Calculated properties

With DFT (r2SCAN), we obtain for WRu$_3$CoSi$_5$ (P4mm) (+1.2% biaxial strain in the (001) plane) a density of states within about 0.2 eV of the Fermi level of 0.453 states/eV per atom, an energy relative to the unstrained cell of 4.628 meV/atom and a mean in-plane stress, positive in tension of 5.268 GPa.

With WC, we obtain for Fe$_2$Au$_6$Li (C2/m) a density of states within about 0.2 eV of the Fermi level of 0.716 states/eV per atom, a spin polarisation near the Fermi level of -63.03 % and a largest spin moment on one atom of 3.060 μB.

Calculations on CaBi$_4$O$_6$Br$_2$ (I4/mmm) with DFT (r2SCAN) (remark: doubtful: it includes the strain energy of another functional's geometry) yield an energy of formation of -1.6 eV per atom.

With optB86b-vdW, we obtain for Co2B (I4/mcm) (+1% uniaxial strain along [110]) a net moment of 0.6 μB per atom. Measurements on unstrained Co2B (I4/mcm) find a saturation moment per atom of 0.507 μB (printed per 3d atom).

With DFT (r2SCAN), we obtain for W$_2$GeSn$_3$ (Cm) (+2.25% shear strain between [010] and [001]) a density of states within about 0.2 eV of the Fermi level of 0.212 states/eV per atom, an energy relative to the unstrained cell of 3.957 meV/atom and a shear stress of 3.048 GPa.

Calculations on CMn2 (No. 12) (90° spin spiral) with DFT (PBEsol) yield a volume of 9 Å³ per atom.

Calculations on Fr$_2$PdH$_4$ (I4/mmm) with DFT (PBEsol) (remark: doubtful) yield a hole mass (harmonic mean over directions) of 4.756 m_e.

With DFT (r2SCAN), we obtain for Sr$_3$Tl (P4/mmm) a bulk modulus of 18 GPa.

With DFT (r2SCAN), we obtain for In$_5$AlP$_6$ (Pm) a mean electron mass of 0.11 electron masses.

Calculations on TiTa$_4$Hf$_5$ (P4/mmm) with PET-OMat-S (machine-learned potential) yield a shear modulus (Hill average) of 32.48 GPa, a Young's modulus (Hill average) of 89.01 GPa, an elastic constant C11 of 148.5 GPa, an elastic constant C12 of 117.1 GPa, an elastic constant C13 of 96.01 GPa and an elastic constant C33 of 126.8 GPa.

With v2-sregTM, we obtain for Fe4Pt3Ni (Pmmm) a net moment of 1.7 μB per atom.

Calculations on Zr$_2$Ti$_2$Si$_3$ (C2/m) with PET-OMat-S (machine-learned potential) yield a bulk modulus of 128 GPa.

Calculations on MgCd3Se4 (P21/m) (on the lattice of MgCd3S4) with DFT (PBEsol) yield a density of states within about 0.4 eV of the Fermi level of 0.185 states/eV per atom.

With HSE06+D3(BJ), we obtain for TaTiSe4 (P-3m1) a calculated band gap of 0.0 eV.

Calculations on La$_6$IrO$_{12}$ (R-3) (+3% biaxial strain in the (0001) plane) with DFT (PBEsol) yield a largest spin moment on one atom of 1.536 μB, an energy relative to the unstrained cell of 17.70 meV/atom and a mean in-plane stress, positive in tension of 5.892 GPa.

Calculations on RhN2 (Pnnm) (+1.6% uniaxial strain along [010], other dimensions held) with DFT (r2SCAN) yield a mean distance to the nearest neighbour of 1.571 Å, a shortest distance from N to its first shell of neighbours of 1.303 Å and a longest distance from N to its first shell of neighbours of 1.303 Å.